According to rev-vdW-DF2, the formation of CH3* and SiF2* from SiF2CH3* on (10-11)-oriented hexagonal MoSi2 with a terminating Si layer has a TS C···Si distance (bond cleavage) of 2.08 Å, a magnitude of the TS imaginary frequency with the slab atoms held fixed of 179 cm^-1, a Bader charge on the adsorbate in the transition state (net) of -0.36 e and a ΔE_ZPE‡ for the forward reaction of -0.04 eV.
According to rev-vdW-DF2, SiICH2CHCH2 dissociation into CH2CHCH2 and SiI on the Si-terminated (011) surface of IrSi (lattice axes b < a < c) has a TS C···Si distance (bond cleavage) of 2.49 Å, a magnitude of the TS imaginary frequency with the slab atoms held fixed of 114 cm^-1, a Bader charge on the adsorbate in the transition state (net) of -0.28 e and a ΔE_ZPE‡ for the forward reaction of -0.04 eV.
At the rev-vdW-DF2 level, the reaction SiHCH3* → CH3* + SiH* on Ni/Si-terminated NiSi(111) shows a TS C···Si distance (bond cleavage) of 2.19 Å, a magnitude of the TS imaginary frequency with the slab atoms held fixed of 253 cm^-1, a Bader charge on the adsorbate in the transition state (net) of -0.15 e and a ΔE_ZPE‡ for the forward reaction of -0.04 eV.
At the rev-vdW-DF2 level, the reaction SiCH3* → CH3* + Si* on Si-terminated C54-TiSi2(111) (remark: the surface itself rearranges) shows a TS C···Si distance (bond cleavage) of 2.26 Å, a magnitude of the TS imaginary frequency with the slab atoms held fixed of 277 cm^-1, a Bader charge on the adsorbate in the transition state (net) of -0.45 e and a ΔE_ZPE‡ for the forward reaction of -0.04 eV.
According to rev-vdW-DF2, Si(CH3)3(a) → Si(CH3)2(a) + CH3(a) on the nickel (111) surface has a TS C···Si distance (bond cleavage) of 2.34 Å, a magnitude of the TS imaginary frequency with the slab atoms held fixed of 153 cm^-1, a Bader charge on the adsorbate in the transition state (net) of 0.28 e and a ΔE_ZPE‡ for the forward reaction of -0.04 eV.
At the rev-vdW-DF2 level, the reaction SiF3CH3* → CH3* + SiF3* on Si-terminated CoSi2(111) shows a TS C···Si distance (bond cleavage) of 2.20 Å, a magnitude of the TS imaginary frequency with the slab atoms held fixed of 394 cm^-1, a Bader charge on the adsorbate in the transition state (net) of -0.26 e and a ΔE_ZPE‡ for the forward reaction of -0.07 eV.
At the rev-vdW-DF2 level, the reaction cyclo[C(CH2CH3)(SiI)CHCHCHCH]* → (EtCp)* + SiI* on Ru/Si-terminated CsCl-type RuSi(110) shows a TS C···Si distance (bond cleavage) of 2.57 Å, a magnitude of the TS imaginary frequency with the slab atoms held fixed of 153 cm^-1, a Bader charge on the adsorbate in the transition state (net) of 0.04 e and a ΔE_ZPE‡ for the forward reaction of -0.05 eV.
According to rev-vdW-DF2, SiCH3(ads) → CH3(ads) + Si(ads) on Si-terminated NiSi2(111) has a TS C···Si distance (bond cleavage) of 2.22 Å, a magnitude of the TS imaginary frequency with the slab atoms held fixed of 274 cm^-1, a Bader charge on the adsorbate in the transition state (net) of -0.07 e and a ΔE_ZPE‡ for the forward reaction of -0.05 eV.
According to rev-vdW-DF2, the reaction SiF3CH3* → CH3* + SiF3* on Mo(110) (remark: the saddle is mainly another motion than the bond's breaking) has a TS C···Si distance (bond cleavage) of 1.93 Å, a magnitude of the TS imaginary frequency with the slab atoms held fixed of 62 cm^-1, a Bader charge on the adsorbate in the transition state (net) of -0.66 e and a ΔE_ZPE‡ for the forward reaction of -0.06 eV.
At the rev-vdW-DF2 level, the reaction SiCH3* + H* → CH4* + Si* on Si-terminated ZrSi2(021) (axes c < a < b) shows a TS C···Si distance (bond cleavage) of 2.20 Å, a dTS(C-H), forming bond of 1.43 Å, a magnitude of the TS imaginary frequency with the slab atoms held fixed of 1386 cm^-1, a Bader charge on the adsorbate in the transition state (net) of -0.17 e and a ΔE_ZPE‡ for the forward reaction of -0.10 eV.
At the rev-vdW-DF2 level, SiCl2CH2CHCH2 dissociation into CH2CHCH2 and SiCl2 on the Si-terminated (011) surface of PtSi (lattice axes b < a < c) shows a TS C···Si distance (bond cleavage) of 2.71 Å, a magnitude of the TS imaginary frequency with the slab atoms held fixed of 181 cm^-1, a Bader charge on the adsorbate in the transition state (net) of -0.69 e and a ΔE_ZPE‡ for the forward reaction of -0.03 eV.
According to rev-vdW-DF2, the reaction SiF2CH3* → CH3* + SiF2* on Si-terminated TaSi2(10-12) has a TS C···Si distance (bond cleavage) of 2.09 Å, a magnitude of the TS imaginary frequency with the slab atoms held fixed of 158 cm^-1, a Bader charge on the adsorbate in the transition state (net) of -0.43 e and a ΔE_ZPE‡ for the forward reaction of -0.04 eV.